180° DW on (010) in o-HfO$_{2}$ (Pca21), with the tetragonal pattern reversed and the polar layers shifted by half a cell, strained across the polar axis by 0% along a and -3% along b / r2SCAN+rVV10 (remark: not checked against measurements) / computed bandgap (of a single domain, on the supercell's k-mesh) 4.93 eV / computed bandgap (with the walls, on the supercell's k-mesh) 4.08 eV / E$_{VBM}$ − E$_{VBM}$(single domain) 0.59 eV / conduction band edge relative to a single domain's -0.26 eV
Pbca-Hf$_{0.5}$Zr$_{0.5}$O$_{2}$ (antipolar orthorhombic polymorph), epitaxially strained to the (111) plane of the polar phase at -1% biaxial strain, in its own lowest-energy orientation, single Hf$_{16}$Zr$_{16}$O$_{64}$ SQS / r2SCAN+rVV10 (remark: not checked against measurements) / computed bandgap 4.56 eV
Te-doped brookite TiO$_{2}$ (2 Te on Ti sites per 8 f.u.), one quasi-random cell, stress-free, space group Pc / HSE06 on r2SCAN+rVV10 geometries (remark: not checked against measurements; the brookite cell's phonons weren't tested) / computed bandgap 3.09 eV
polar orthorhombic (Pca21) HfO2 with Mg on 3.12% of the cation sites and compensating vacancies on 1.56% of the O sites, (111) film at -3% biaxial strain, one quasi-random Hf31MgO63 cell / DFT (LDA) (remark: not checked against measurements) / computed bandgap (counting any defect levels) 3.74 eV
polar Pca2₁ ZrO$_{2}$ with cation-site fractions of 12.5% Y and 12.5% Nb, no applied stress, one SQS realization with cell contents Zr$_{24}$Y$_{4}$Nb$_{4}$O$_{64}$ / hybrid DFT (HSE06) (remark: not checked against measurements) / computed bandgap (counting any defect levels) 4.73 eV
5-layer stack of InSe in AbbA BccB CaaC AbbA BccB stacking, bottom-up stacking notation, uppercase anions / HSE06 on r2SCAN+rVV10 geometries (remark: not checked against measurements) / computed bandgap 1.43 eV
tetragonal (P42/nmc) Hf0.5Zr0.5O2 with La on 12.5% of the cation sites and compensating vacancies on 3.12% of the O sites, clamped to the polar phase's (111) plane at 0% biaxial strain, in its own lowest orientation, one quasi-random Hf14Zr14La4O62 cell / r2SCAN+rVV10 (remark: not checked against measurements; the tetragonal cell is distorted, and is tetragonal only on average) / computed bandgap (counting any defect levels) 4.40 eV
monoclinic (P21/c) Hf0.5Zr0.5O2 with Si on 6.25% of the cation sites, clamped to the polar phase's (001) plane at -2% biaxial strain, in its own lowest orientation, one quasi-random Hf15Zr15Si2O64 cell / DFT (r2SCAN) (remark: not checked against measurements; the monoclinic phase is strongly distorted) / computed bandgap (counting any defect levels) 4.61 eV
tetragonal (P42/nmc) phase of ZrO$_{2}$ doped with Er on 6.25% of cation sites, with 1.56% of the O sites vacant for charge compensation, epitaxially strained to the (001) plane of the polar phase at -2% biaxial strain, in its own lowest-energy orientation, single Zr$_{30}$Er$_{2}$O$_{63}$ SQS / HSE06 on r2SCAN+rVV10 geometries (remark: not checked against measurements; 4f levels left out) / computed bandgap (counting any defect levels) 5.58 eV
Pca2₁ ZrO$_{2}$ with 6.25% Sc on cation sites, compensated by vacancies on 1.56% of O sites, no applied stress, one SQS realization with cell contents Zr$_{30}$Sc$_{2}$O$_{63}$ / HSE06 on r2SCAN+rVV10 geometries (remark: not checked against measurements) / computed bandgap (counting any defect levels) 4.92 eV
the 180° domain wall on (21-30) in wurtzite AgI, an IDB* with a kink every 2½ cells, whose step moves those kinks, at +3% biaxial strain across the polar axis / r2SCAN+rVV10 (remark: not checked against measurements; small changes of the gap are unreliable) / computed bandgap (of a single domain, on the supercell's k-mesh) 1.82 eV / computed bandgap (with the walls, on the supercell's k-mesh) 1.80 eV / E$_{VBM}$ − E$_{VBM}$(single domain) -0.02 eV / conduction band edge relative to a single domain's -0.05 eV
B-doped layered hexagonal AlN (25% of cation sites, layers held flat), no applied stress, one SQS realization with cell contents Al$_{36}$B$_{12}$N$_{48}$ / HSE06 on r2SCAN+rVV10 geometries (remark: this method missed its lab check) / computed bandgap (counting any defect levels) 4.43 eV
ZrO$_{2}$ in the antipolar Pbca structure with a cation-site Si doping level of 6.25%, epitaxially strained to the (111) plane of the polar phase at -1% biaxial strain, in its own lowest-energy orientation, single Zr$_{30}$Si$_{2}$O$_{64}$ SQS / HSE06 on r2SCAN+rVV10 geometries (remark: not checked against measurements) / computed bandgap (counting any defect levels) 5.10 eV
polar orthorhombic (Pca21) ZrO2 with Sr on 3.12% of the cation sites and compensating vacancies on 1.56% of the O sites, (001) film at +2% biaxial strain, one quasi-random Zr31SrO63 cell, uniform polarization reversal with oxygen crossing the cation planes, through Pbcm / HSE06 on r2SCAN+rVV10 geometries / computed bandgap (at the transition state) 4.51 eV
polar orthorhombic (Pca21) HfO$_{2}$ with N on 3.12% of the anion sites and compensating vacancies on 1.56% of the O sites, film orientation: (001), biaxial strain: +2%, cell: Hf$_{32}$O$_{61}$N$_{2}$ / HSE06 on r2SCAN+rVV10 geometries (remark: not checked against measurements) / computed bandgap (counting any defect levels) 4.59 eV
Pca2₁ ZrO$_{2}$ with 6.25% Sr on cation sites, compensated by vacancies on 3.12% of O sites, no applied stress, one SQS realization with cell contents Zr$_{30}$Sr$_{2}$O$_{62}$ / HSE06 on r2SCAN+rVV10 geometries (remark: not checked against measurements) / computed bandgap (counting any defect levels) 5.04 eV
tetragonal (P42/nmc) phase of ZrO$_{2}$ doped with Ca on 3.12% of cation sites, with 1.56% of the O sites vacant for charge compensation, epitaxially strained to the (111) plane of the polar phase at -3% biaxial strain, in its own lowest-energy orientation, single Zr$_{31}$CaO$_{63}$ SQS / r2SCAN+rVV10 (remark: not checked against measurements; the tetragonal cell is distorted, and is tetragonal only on average) / computed bandgap (counting any defect levels) 4.38 eV
wurtzite GaN with Mg on 25% of the cation sites and Hf on 25% of the cation sites, stress-free, one quasi-random Ga24Mg12Hf12N48 cell, uniform polarization reversal through the layered hexagonal structure / HSE06 on r2SCAN+rVV10 geometries / computed bandgap (at the transition state) 2.61 eV
Pca2_1 ZrO$_{2}$:(Gd,Sc) with 6.25% Gd and 6.25% Sc on the cation sublattice and 3.12% charge-compensating V_O on the O sublattice, all stresses relaxed to zero, one SQS model Zr$_{28}$Gd$_{2}$Sc$_{2}$O$_{62}$, homogeneous (not domain-wall) switching with polar and spacer layers swapped / HSE06 on r2SCAN+rVV10 geometries (remark: a more distorted form of the stress-free polar phase is lower; 4f levels left out) / computed bandgap (at the transition state) 5.30 eV
wurtzite AlN with 16.7% B and 16.7% Y on the cation sublattice, no applied stress, one SQS realization with cell contents Al$_{32}$B$_{8}$Y$_{8}$N$_{48}$ / r2SCAN+rVV10 (remark: the same calculation in HSE06 missed its lab check) / computed bandgap (counting any defect levels) 2.75 eV
ZrO$_{2}$:Gd (6.25 cat%) in the monoclinic P21/c phase with compensating V_O on 1.56% of sites, epitaxially strained to the (001) plane of the polar phase at +1% biaxial strain, in its own lowest-energy orientation, single Zr$_{30}$Gd$_{2}$O$_{63}$ SQS / HSE06 on r2SCAN+rVV10 geometries (remark: not checked against measurements; 4f levels left out) / computed bandgap (counting any defect levels) 5.23 eV
tetragonal (P42/nmc) phase of HfO$_{2}$ doped with Sr on 3.12% of cation sites, with 1.56% of the O sites vacant for charge compensation, epitaxially strained to the (111) plane of the polar phase at +3% biaxial strain, in its own lowest-energy orientation, single Hf$_{31}$SrO$_{63}$ SQS / DFT (LDA) (remark: not checked against measurements; the tetragonal cell is distorted, and is tetragonal only on average) / computed bandgap (counting any defect levels) 4.05 eV
monoclinic (P21/c) Hf$_{0.5}$Zr$_{0.5}$O$_{2}$ where Ga and Sc occupy 3.12% and 3.12% of the cation sites and compensating vacancies occupy 1.56% of the O sites, no applied stress, one SQS realization with cell contents Hf$_{15}$Zr$_{15}$GaScO$_{63}$ / HSE06 on r2SCAN+rVV10 geometries (remark: not checked against measurements) / computed bandgap (counting any defect levels) 5.28 eV
rock salt Al0.67Sc0.33N with Be on 18.8% of the cation sites and compensating vacancies on 6.25% of the N sites, stress-free, one quasi-random Al23Sc16Be9N45 cell / DFT (LDA) (remark: the same calculation in HSE06 missed its lab check) / computed bandgap (counting any defect levels) 1.37 eV
Mg-doped wurtzite ZnO with Mg on 66.7% of cation sites, film orientation (0001), +1% biaxial strain, Mg$_{32}$Zn$_{16}$O$_{48}$ simulation cell, one quasi-random structure / DFT (r2SCAN) (remark: the same calculation in HSE06 missed its lab check) / computed bandgap (counting any defect levels) 2.91 eV
180° domain boundary on (11$\bar{2}$0) in wurtzite AlN, armchair inversion domain wall, biaxial strain of +4% normal to the polar axis / r2SCAN+rVV10 (remark: not checked against measurements; small changes of the gap are unreliable) / computed bandgap (of a single domain, on the supercell's k-mesh) 4.06 eV / computed bandgap (with the walls, on the supercell's k-mesh) 3.95 eV / E$_{VBM}$ − E$_{VBM}$(single domain) 0.07 eV / conduction band edge relative to a single domain's -0.03 eV
Sc-doped layered hexagonal AlN (29.2% of cation sites, layers held flat), no applied stress, one SQS realization with cell contents Al$_{34}$Sc$_{14}$N$_{48}$ / DFT (r2SCAN) (remark: the same calculation in HSE06 missed its lab check) / computed bandgap (counting any defect levels) 1.99 eV
t-HfO$_{2}$ (space group P42/nmc) with uncompensated vacancies on 3.12% of the O sublattice, sharing the in-plane lattice of the polar phase's (001) film at -2% biaxial strain, in the orientation where its own energy is lowest, Hf$_{32}$O$_{62}$ computational cell / DFT (r2SCAN) (remark: not checked against measurements; the tetragonal cell is distorted, and is tetragonal only on average) / computed bandgap (counting any defect levels) 1.65 eV
polar o-phase HfO$_{2}$ with Ce replacing 6.25% of the cations plane by plane, in adjacent cation planes normal to its b axis, stress-free Hf$_{30}$Ce$_{2}$O$_{64}$ supercell, uniform polarization switching with interchange of the polar and nonpolar layers / HSE06 on r2SCAN+rVV10 geometries (remark: another path to the same state is lower) / computed bandgap (at the transition state) 4.27 eV
wurtzite AlN with 16.7% In and 16.7% Y on the cation sublattice, no applied stress, one SQS realization with cell contents Al$_{32}$In$_{8}$Y$_{8}$N$_{48}$ / r2SCAN+rVV10 (remark: the same calculation in HSE06 missed its lab check) / computed bandgap (counting any defect levels) 2.66 eV
rutile TiO2 with 6 Ge for Ti in 8 formula units, one quasi-random cell, stress-free, space group Imm2 / DFT (PBEsol) (remark: not checked against measurements) / computed bandgap 1.78 eV
3-layer stack of GaSe in AbbA BaaB AbbA stacking, bottom-up stacking notation, uppercase anions / HSE06 on r2SCAN+rVV10 geometries (remark: not checked against measurements) / computed bandgap 2.25 eV